DFT results

According to rev-vdW-DF2, a (110) film of FeSi (about 14 Å thick, with Os for the outermost Fe) has a computed Eg of 0.0 eV.

According to HSE06+D3(BJ), a 2D sheet of rhombohedral ThOHCl [#166] (1-layer) has a computed Eg of 5.5 eV.

At the DFT (LDA) level, Ti₂InN MAX phase(112̄0) (4.6 Å thick film) shows a computed Eg of 0.0 eV. Measurements on bulk Ti2InN (Cr2AlC type, P63/mmc) find a band gap of 0 eV (a metal, no gap).

According to hybrid DFT (HSE06), orthorhombic Cu₂Pd₃O₈ [#44] has a computed Eg of 0.0 eV.